Calculated properties

Within PBE, monoclinic AuSbS2 in C2/m (at 2 GPa) (remark: doubtful) is found to have a mean Fermi velocity of 8.191 10⁵ m/s.
monoclinic Te in C2/m was studied in PBEsol, where its mean Fermi velocity equals 6.380 10⁵ m/s.
Within PBEsol, rhombohedral LiIn in R-3m (remark: doubtful) is found to have a mean Fermi velocity of 8.435 10⁵ m/s.
hexagonal AuAg2Sb in P-6m2 was studied in PBEsol+D3(BJ) (remark: doubtful), where its mean Fermi velocity equals 9.873 10⁵ m/s.
tetragonal CdCu2 in I4/mmm was studied in vdW-DF-C09 (remark: doubtful), where its mean Fermi velocity equals 11.49 10⁵ m/s.
SiGe in P63/mmc was studied in PBE, where its mean Fermi velocity equals 11.95 10⁵ m/s.
rhombohedral Fe2OS in R3m was studied in PBEsol, where its mean Fermi velocity equals 1.432 10⁵ m/s and its largest spin moment on one atom equals 3.029 μB.
Within WC, L11 NiCu (-1.6% uniaxial strain along [1-100]) is found to have a mean Fermi velocity of 3.678 10⁵ m/s.
PbSnP2 in P-6m2 was studied in WC, where its mean Fermi velocity equals 7.260 10⁵ m/s.
Within r²SCAN, alpha′-Ag3In in Pm-3m (remark: doubtful) is found to have a mean Fermi velocity of 13.05 10⁵ m/s.
tetragonal Li3Pd in I4/mmm was studied in PBEsol (remark: doubtful), where its mean Fermi velocity equals 6.922 10⁵ m/s.
Within PBE, trigonal Mo2Cr in P-3m1 (remark: doubtful) is found to have a mean Fermi velocity of 4.854 10⁵ m/s.
tetragonal In2AsN in P-4m2 (-3% biaxial strain in the (001) plane, other dimensions held) was studied in vdW-DF, where its mean Fermi velocity equals 3.001 10⁵ m/s, its energy relative to the unstrained cell equals 19.48 meV/atom and its mean in-plane stress, positive in tension equals -4.643 GPa.
tetragonal HfPbGe2 in P-4m2 was studied in rSCAN, where its mean Fermi velocity equals 4.121 10⁵ m/s.
rhombohedral Li2Cu in R3m was studied in PW91, where its mean Fermi velocity equals 8.304 10⁵ m/s.
Within PBE+SOC, beta-AlCo (remark: doubtful) is found to have a mean Fermi velocity of 2.822 10⁵ m/s.
hexagonal RuIr in P-6m2 (on the lattice of LiIr) was studied in PBE, where its mean Fermi velocity equals 5.375 10⁵ m/s.
simple cubic Bi was studied in PBEsol (remark: doubtful), where its mean Fermi velocity equals 16.54 10⁵ m/s.
Within r²SCAN, L10 AuCu in P4/mmm (+0.5% biaxial strain in the (001) plane) (remark: doubtful) is found to have a mean Fermi velocity of 9.878 10⁵ m/s and an energy relative to the unstrained cell of 0.553 meV/atom.
Within PBE, HfMoN2 in P-6m2 (remark: doubtful) is found to have a mean Fermi velocity of 2.793 10⁵ m/s.
rhombohedral MgSnSb2 in R3m was studied in LDA, where its mean Fermi velocity equals 3.603 10⁵ m/s.
Within vdW-DF-cx, trigonal NbVN2 in P3m1 (+2% uniaxial strain along [1-100], other dimensions held) is found to have a mean Fermi velocity of 2.617 10⁵ m/s.
hexagonal HfRuN2 in P-6m2 (on the lattice of HfZrN2) was studied in r²SCAN (remark: doubtful), where its mean Fermi velocity equals 2.548 10⁵ m/s.
cubic NiCo3 in Pm-3m was studied in PBEsol, where its mean Fermi velocity equals 2.904 10⁵ m/s, its shear modulus (Hill average) equals 119.6 GPa, its elastic constant C44 equals 168.1 GPa, its largest spin moment on one atom equals 1.649 μB, its transverse speed of sound in a polycrystal equals 3.564 km/s and its elastic Debye temperature equals 542.2 K.